Calculated properties

Q: What does r²SCAN give for monoclinic Ag4Al3InSe8 (silver aluminum indium selenide) (C2, No. 5)?
A: The mean atomic volume is 25 Å³ per atom.

Task: estimate the LAK result for Cd_{Sc} in rhombohedral ScBi2InO6 (scandium bismuth indium oxide) (R3, No. 146) (25% Cd).
Answer: calculated widest DOS gap near the Fermi level EF 2.796 eV and calculated E_LUMO − E_HOMO 0.635 eV

Q: What does PET-OMat-S (machine-learned potential) give for Mg_{i} (q = 0) in orthorhombic SrMg2WN4 (strontium magnesium tungsten nitride) (Pmn2_1, No. 31) (32-atom cell, from the pure elements)?
A: The formation energy is 3.2 eV.

Task: estimate the CHGNet 0.3.0 (machine-learned potential) result for a (110)-oriented surface of cubic NbO (niobium monoxide) (Pm-3m, No. 221) (3.9 Å film).
Answer: E_surf 1.7 J m-2

Task: estimate the HSE12s result for a thin (10-10)-oriented layer of Hf2Si (dihafnium silicide) (about 12 Å thick, with Zr for the outermost Hf).
Answer: work function Φ 3.7 eV

Task: estimate the DFT-LDA result for P_{O} (site 1 of 2) in monoclinic NaMn3O6 (sodium manganese oxide) (C2/m, No. 12) (1 in 18).
Answer: total spin magnetic moment of the cell 25 μ_B and maximum atom-resolved spin moment 2.961 μ_B

Task: estimate the GGA-PBEsol result for C_{i} (q = 0) in tetragonal Cu3AsTe4 (I-42m, No. 121) (32-atom cell).
Answer: near-Fermi-level density of states (DOS, window half-width ≈ 0.4 eV) 0.424 states/eV per atom

Q: What does r²SCAN give for Be_{Al} in tetragonal Al (aluminum) (I4/mmm, No. 139) (1 in 36)?
A: The ΔE_sub is 0.6 eV.

Task: estimate the GGA-PBEsol result for a (111)-oriented surface of cubic intermetallic Co3Ni (Pm-3m, No. 221) (4.0 Å film).
Answer: calculated band-gap energy 0.0 eV

Q: What does DFT-LDA give for the (100) surface of MgPb4S4Se (Imm2) (4.1 Å film)?
A: The E_surf is 0.5 J m-2.

Q: What does r²SCAN give for V_{Sr} (q = 0) in tetragonal intermetallic Sr2PtZn3Ga4 (P-4m2, No. 115) (30-atom cell, from the pure elements)?
A: The formation energy is 3.4 eV.

Task: estimate the GGA-PBEsol result for As_{Se} in tetragonal MgAg2SnSe4 (magnesium silver tin selenide) (I-42m, No. 121) (25% As).
Answer: calculated E_LUMO − E_HOMO 0.000 eV